Simulation summary

* IrO2 (iridium oxide) (P4_2/mnm, no. 136), Sn atom occupying an O lattice site, chemical potentials bounded by the elemental phases or spontaneous vacancy formation, competing compounds not considered: optB86b-vdW on r²SCAN geometries (remark: not checked against measurements) solution energy of Sn under Ir-rich conditions, relative to bulk Sn 5.11 eV, solution energy of Sn under O-rich conditions, relative to bulk Sn 6.53 eV
* amorphous GeO2, one NH3 molecule, at one cell's lowest site, centred 2.54 Å from the nearest atom of the undisturbed glass, closest contact H to O 1.79 Å: r²SCAN+rVV10 (remark: not checked against measurements; a learned potential made the glass) incorporation energy E_inc (free-gas reference, negative means bound) -1.45 eV, vibrational zero-point contribution to the solution energy E_sol 0.16 eV
* interstitially incorporated Ru in amorphous Ta50Si20N30, relaxation started from the biggest holes in the network, averaged over sites: PBEsol on r²SCAN geometries (remark: not checked against measurements; a learned potential made the glass) formation energy in the Ru-rich limit (bulk Ru reference) -0.15 eV
* Ni3Si (trinickel silicide) (Pm-3m, no. 221), Mg atom occupying a Ni lattice site: PBEsol on r²SCAN geometries (remark: not checked against measurements) solution energy of Mg relative to bulk Mg and bulk Ni 0.94 eV
* CNTi2 (I4_1/amd, no. 141), Ga atom occupying a C lattice site, ordered alloy: optB86b-vdW on r²SCAN geometries (remark: not checked against measurements) dissolution energy of Ga with bulk Ga and diamond as reference states 4.83 eV
* MoN (molybdenum mononitride) (Pnma, no. 62), Os in an interstitial position: r2SCAN meta-GGA (remark: not checked against measurements; the perfect host can distort, which makes this less sure) Os defect formation energy (reference: elemental bulk Os) 8.39 eV
* Al3Ru2 (I4/mmm, no. 139), Fe atom occupying a Ru lattice site: PBEsol on r²SCAN geometries (remark: not checked against measurements) solution energy of Fe relative to bulk Fe and bulk Ru 1.20 eV
* an extra Ti atom in amorphous Ru72B28, relaxed from the largest voids, mean over sites: r2SCAN meta-GGA (remark: not checked against measurements; a learned potential made the glass) formation energy in the Ti-rich limit (bulk Ti reference) -1.14 eV
* RuSi (ruthenium monosilicide) (Pm-3m, no. 221), Pt atom occupying a Ru lattice site, chemical potentials bounded by the elemental phases or spontaneous vacancy formation, competing compounds not considered: PBEsol on r²SCAN geometries (remark: not checked against measurements; may not be converged with the cell's size) solution energy of Pt under Ru-rich conditions, relative to bulk Pt 0.74 eV, solution energy of Pt under Si-rich conditions, relative to bulk Pt -0.18 eV
* VN (vanadium nitride) (P-6m2, no. 187), F in an interstitial position, F incorporated from HF with loss of H2, at its preferred site coordinated to 3 V and 6 N: r²SCAN+rVV10 on rescaled r²SCAN geometries (remark: not checked against measurements) solution energy E_sol excluding zero-point energy 4.69 eV, solution energy with zero-point vibrational energy (ZPVE) evaluated at the r2SCAN level 4.71 eV
* Ca interstitial defect in hydrogenated amorphous silicon nitride with excess Si (SiN:H, 13 at.% H), charge state +2, EF at midgap, averaged over the lowest-energy site of each cell: HSE06 on r²SCAN geometries (remark: not checked against measurements; the glass is a bond-switching model) insertion energy relative to an isolated Ca atom -2.51 eV
* interstitially incorporated Ru in amorphous GeSe, charge state +3, EF at midgap, averaged over the lowest-energy site of each cell: DD-PBE0 on r²SCAN geometries (remark: not checked against measurements; a learned potential made the glass; charge or spin leaves the guest in some cells; an electronic state is unsure) insertion energy relative to an isolated Ru atom -5.55 eV